Computed values

BaSrRu2O6 (I-42m), Sb substituting for Ru, 1 in 6 by optB88-vdW (remark: doubtful: it includes the strain energy of another functional's geometry) => substitutional energy 0.30 eV
Ti5ZrC6 (P-3m1, no. 164), N atom occupying a C lattice site (NC) (site 1 of 3), 1 in every 24 substituted by r2SCAN => a 3.110 Å, lattice constant c 15.18 Å, avg. dopant–NN distance (6 neighbors) 2.234 Å, relative change in volume per atom -0.304 %
Ag5Zr (P4/mmm, no. 123) by PET-MAD-S 1.6 (machine-learned potential) (remark: without LO-TO splitting) => highest optical phonon frequency at Γ 176 cm-1
MoTi2Ge6 (C222, no. 21) by r2SCAN => a 4.891 Å, b lattice parameter 8.488 Å, lattice constant c 6.709 Å, calculated density 7.482 g/cm^3, mean nearest-neighbor separation 2.635 Å, shortest nearest-neighbor distance 2.629 Å
(1 1 0) AuNbZr2 surface (P4/mmm, no. 123), 7.3 Å thin film by r2SCAN => N(E) within ~0.2 eV of EF 1.244 states/eV per atom
Ba3Sr3Sn2O2 (R-3m) by vdW-DF2 => ΔEf -1.70 eV per atom
(10-10) Au3V surface (P63/mmc, no. 194), 9.9 Å thin film by LDA (remark: not the ground state) => N(E) within ~0.2 eV of EF 1.094 states/eV per atom, DOS spin polarization near EF 54.85 %, largest atomic spin magnetic moment 2.062 μ_B
cubic perovskite FeBaO3, As atom occupying a Fe lattice site (AsFe), 1 in every 7 substituted by PBEsol+DMFT => largest screened d-shell local moment in the paramagnetic phase 3.983 μ_B, maximum short-time (τ = 0) d-shell moment 4.108 μ_B
(1 1 0) TlHg surface (Pm-3m, no. 221), 10.6 Å thin film by vdW-DF => E_vac − EF 3.11 eV
(11-20) Sn2Zn2LaMg2 surface (R-3m, no. 166), 4.7 Å thin film by HSE06 => E_vac − EF 3.68 eV
ZnGa2Se2S2 (P-42m) by r2SCAN => single-crystal elastic constant C44 41.27 GPa, ν_VRH 0.256, longitudinal wave velocity of the polycrystalline aggregate 4.652 km/s, aggregate shear-wave velocity VS 2.665 km/s, Debye temperature from elastic wave velocities 313.0 K
TiHf3S2Se6 (C2/m, no. 12), isolated sheet, 1-layer slab by r2SCAN+D3(BJ) => ionization potential (IP) 5.84 eV
Y8Sb3Te4S (R-3m), W substituting for Sb, 1 in 6 by OFR2 => N(E) within ~0.4 eV of EF 0.490 states/eV per atom
Mn3Ta2Ge (R-3m, no. 166), Hf atom occupying a Ta lattice site (HfTa), 1 in every 8 substituted by r2SCAN => N(E) within ~0.4 eV of EF 0.695 states/eV per atom, DOS spin polarization near EF -1.27 %, net magnetic moment of the simulation cell (spin only) 20.05 μ_B, largest atomic spin magnetic moment 2.245 μ_B
Zr5Si3N (P-31m, no. 162), neutral N vacancy (VN), vs. pure elements, 54 atoms/cell by r2SCAN+SOC (remark: doubtful: it includes the strain energy of another functional's geometry) => E_f 3.22 eV
Ca2SrN2 (P-3m1, no. 164), Si atom occupying a N lattice site (SiN), 1 in every 12 substituted by r2SCAN (remark: doubtful) => largest atomic spin magnetic moment 0.420 μ_B